Calculated properties

We ran PBE on the tantalum oxide Ta2O5 (space group Cmmm) and found that its relative energy vs. the Pmm2 polymorph is -43.48 meV/atom.